formula  space group  case  theory  result
triclinic ZnIn$_{3}$AsSe$_{4}$  P1  holes  HSE06 + spin-orbit coupling  Seebeck coefficient at 900 K and a carrier concentration of 1e+18 cm⁻³ 666 uV/K; Seebeck coefficient at 900 K and a carrier concentration of 1e+19 cm⁻³ 469 uV/K; Seebeck coefficient at 900 K and a carrier concentration of 1e+20 cm⁻³ 277 uV/K; Seebeck coefficient at 900 K and a carrier concentration of 1e+21 cm⁻³ 119 uV/K
TbAl3(BO3)4  R32  -  DFT-r2SCAN  maximum longitudinal piezoelectric stress coefficient 0.96 C/m2; effective d$_{33}$ along the optimum direction 5.9 pC/N; maximum shear piezoelectric response d$_{shear}$ 13.1 pC/N; magnitude of the hydrostatic piezoelectric coefficient d$_{h}$ 0.0 pC/N; maximum longitudinal piezoelectric voltage coefficient 58.6 mV m/N; highest electromechanical coupling constant K² (thickness mode) 2.5 %
LiLaO2  P21/c  electrons  HSE06 + spin-orbit coupling  Seebeck coefficient at 900 K and a carrier concentration of 1e+18 cm⁻³ -749 uV/K; Seebeck coefficient at 900 K and a carrier concentration of 1e+19 cm⁻³ -551 uV/K; Seebeck coefficient at 900 K and a carrier concentration of 1e+20 cm⁻³ -354 uV/K; Seebeck coefficient at 900 K and a carrier concentration of 1e+21 cm⁻³ -170 uV/K
Y4O4S3  Amm2  at 600 K  DFT-r2SCAN  cutoff frequency for 50% of the phonon heat transport in 100 nm grains 91 cm-1; cutoff frequency for 90% of the phonon heat transport in 100 nm grains 401 cm-1
orthorhombic Ba$_{2}$MgSbAs  Cmc2$_{1}$  at T = 300 K  r²SCAN+rVV10  κ$_{L}$ along a 1.8 W/(m·K); κ$_{L}$,b 0.90 W/(m·K); phonon thermal conductivity parallel to c 1.5 W/(m·K)
beta-NiC$_{2}$O$_{4}$  -  -  r²SCAN+U  1D u$_{rms}$(Ni) at 0 K 0.042 Å; 1D u$_{rms}$(C) at 0 K 0.051 Å; 1D u$_{rms}$(O) at 0 K 0.057 Å
orthorhombic YScO$_{3}$  Ibca  -  DFT-r2SCAN  wavenumber of the highest-lying longitudinal polar phonon 679 cm-1
trigonal BaNbSbO$_{6}$  P-31c  at T = 300 K  DFT-r2SCAN  a-axis lattice thermal conductivity of a single 100 nm grain 3.7 W/(m·K); grain-interior phonon thermal conductivity parallel to b at 100 nm grain size 3.7 W/(m·K); c-axis lattice thermal conductivity of a single 100 nm grain 1.8 W/(m·K)